With r2SCAN, we obtain for Sr2IrAgAl4 (Amm2) an elastic constant C44 of 22.6 GPa, an elastic constant C55 of 26.8 GPa and an elastic constant C66 of 60.0 GPa.
With r2SCAN, we obtain for tetragonal RhNi3Sr2Ge4 (P-4m2) an elastic constant C11 of 163 GPa, an elastic constant C12 of 51.2 GPa, an elastic constant C13 of 76.8 GPa, an elastic constant C33 of 134 GPa, an elastic constant C44 of 66.9 GPa and an elastic constant C66 of 36.3 GPa.
Calculations on orthorhombic FeMn3Sr6O14 (Amm2) with r2SCAN+U yield an elastic constant C11 of 283 GPa, an elastic constant C12 of 72.0 GPa, an elastic constant C13 of 84.9 GPa, an elastic constant C22 of 283 GPa, an elastic constant C23 of 84.9 GPa and an elastic constant C33 of 259 GPa.
With r2SCAN, we obtain for tetragonal GaAsO4 (I-4) an elastic constant C16 of 0.0 GPa.
With r2SCAN+rVV10, we obtain for orthorhombic ZnSr2AsP (Cmc21) an elastic constant C11 of 113 GPa, an elastic constant C12 of 32.8 GPa, an elastic constant C13 of 31.2 GPa, an elastic constant C22 of 75.9 GPa, an elastic constant C23 of 36.9 GPa and an elastic constant C33 of 73.7 GPa.
With r2SCAN+rVV10, we obtain for monoclinic C9H13NO2S (P21) an elastic constant C44 of 6.2 GPa, an elastic constant C55 of 9.0 GPa, an elastic constant C66 of 8.1 GPa, an elastic constant C15 of -0.5 GPa, an elastic constant C25 of -0.8 GPa and an elastic constant C35 of 5.5 GPa.
Calculations on Na2Ga2GeSe6 (Fdd2) with r2SCAN+rVV10 yield an elastic constant C44 of 2.9 GPa, an elastic constant C55 of 14.8 GPa and an elastic constant C66 of 11.0 GPa.
Calculations on RhPtGa (Pnma) with r2SCAN yield an elastic constant C11 of 284 GPa, an elastic constant C12 of 171 GPa, an elastic constant C13 of 161 GPa, an elastic constant C22 of 321 GPa, an elastic constant C23 of 197 GPa and an elastic constant C33 of 331 GPa.